| Compound | Space group | Case | experiment | Theory | Remark | Result |
|---|---|---|---|---|---|---|
| Ir2CuAl | P4/mmm | - | - | GGA-PBEsol | - | cell volume per atom 13.0 Å^3/atom |
| CaV2O6 | C2/m | - | formation enthalpy = -2330 kJ/mol (298 K) | HSE | - | enthalpy of formation -2.70 eV atom⁻¹ |
| HgPbS2 | P-4m2 | - | - | N12-SX | - | cell volume per atom 30.5 Å^3/atom |
| TiAuB | P-3m1 | - | - | MACE-MPA-0 (machine-learned potential) | - | B0 79 GPa |
| NaScS2 | R3m | - | - | WC | - | calculated electronic band gap 1.62 eV |
| InHf2Ti | P4/mmm | - | - | r²SCAN | - | enthalpy of formation -0.14 eV atom⁻¹ |
| La2NdYPd4 | Cm | - | - | HSE | - | magnetic moment per atom 0.41 μB per atom |
| MgZr3N | Pm-3m | - | - | HISS+SOC | - | density of states N(E) averaged over approximately EF ± 0.2 eV 0.415 states/eV per atom |
| Cu2HgIn2Se4S | Cm | - | - | PET-OMAD-S (machine-learned potential) | - | isotropic aggregate VS 1.758 km s⁻¹; Debye characteristic temperature from elastic data 203.5 K |
| CuBC4N4 | P-43m | uniaxially strained by -1.5% along [001] | - | HSEsol | - | calculated direct gap Eg,dir 5.013 eV; elastic strain energy 0.161 meV atom⁻¹; applied uniaxial stress (σ > 0 for tension) -0.216 GPa |
| CdI2-type SiS2 | P-3m1 | - | - | HSE06+BSE | - | electron–hole binding energy of the lowest direct excitonic state 0.354 eV |
| SrMg2P2O8 | R-3 | using the BaMg2P2O8 cell parameters | - | r²SCAN+D4 | - | low-frequency dielectric constant 19.7 |
| Y3GeTeSe | C2 | - | - | mBEEF | - | density of states N(E) averaged over approximately EF ± 0.4 eV 0.316 states/eV per atom; mixing enthalpy with respect to Immm Y3GeTe2 and Immm Y3GeSe2 17.33 meV atom⁻¹ |
| BeSe | P42/mnm | - | - | PET-OMAD-S (machine-learned potential) | - | cell volume per atom 17.7 Å^3/atom |
| CaNiSi2 | R-3m | - | - | MS1 | - | enthalpy of formation -0.45 eV atom⁻¹ |
| ordered NaBeAs0.75P0.25 | Imm2 | - | - | GGA-PBEsol | - | enthalpy of formation -0.39 eV atom⁻¹ |
| Cu2GaBS4 | I-4 | - | - | revPBE0 | - | calculated electronic band gap 3.82 eV |
| ordered In0.6Al0.4P | I-4m2 | - | - | r²SCAN | - | enthalpy of formation -0.51 eV atom⁻¹ |
| ordered Na2CuP0.5Sb0.5 | Amm2 | - | - | GGA-PBEsol | - | effective mass of electrons 0.25 m₀ |
| AuCuSb2 | Amm2 | - | - | GGA-PBEsol | - | cell volume per atom 22.6 Å^3/atom |
| WMo3Te8 | Imm2 | +1.5% biaxial strain in the (010) plane | - | r²SCAN+rVV10 | - | elastic strain energy 5.477 meV atom⁻¹; average in-plane normal stress (+ tensile, − compressive) 2.234 GPa |
| PdCu2 | Fd-3m | - | - | GGA-PBEsol | - | calculated electronic band gap 0.00 eV |
| Ag10InSn | C2/m | - | - | optB88-vdW | - | density of states N(E) averaged over approximately EF ± 0.4 eV 0.277 states/eV per atom |
| GaTaO4 | Cmmm | - | - | revTPSS | - | calculated direct gap Eg,dir 2.055 eV |
| Cd5S4Se | Cm | - | - | PET-OMat-S (machine-learned potential) | - | polycrystalline shear modulus in the Voigt-Reuss-Hill approximation 17.15 GPa; polycrystalline Young's modulus (Hill) 46.28 GPa; polycrystalline Poisson's ratio ν (Hill average) 0.349; polycrystalline P-wave velocity 3.945 km s⁻¹; isotropic aggregate VS 1.899 km s⁻¹; Debye characteristic temperature from elastic data 212.2 K |
| Ti2V3C4 | C2/m | at 8 GPa | - | r²SCAN+D3(BJ) | - | calculated electronic band gap 0.00 eV |
| VNbCN | R-3m | - | - | HSE | - | density of states N(E) averaged over approximately EF ± 0.2 eV 0.329 states/eV per atom |
| Y2Co2RhGe | C2/m | - | - | GGA-PBEsol | without LO-TO splitting | highest phonon wavenumber at q = 0 (without LO–TO splitting) 292 1/cm |
| Al2B3P4N | R3m | - | - | HSE | - | cell volume per atom 13.7 Å^3/atom |
| Sr4AsBiO | I4mm | - | - | MACE-MPA-0+D3(BJ) (machine-learned potential) | - | polycrystalline shear modulus in the Voigt-Reuss-Hill approximation 26.02 GPa; polycrystalline Young's modulus (Hill) 65.11 GPa; elastic stiffness c11 80.91 GPa; elastic stiffness c12 31.12 GPa; elastic stiffness c13 21.94 GPa; elastic stiffness c33 80.79 GPa |
| MgHg3SeTe3 | R3m | - | - | DFT-LDA | - | cell volume per atom 32.0 Å^3/atom |
| Ti5Co | P4/mmm | - | - | BEEF-vdW | - | min. optical phonon freq. at Γ (imag. as negative) 99.90 1/cm |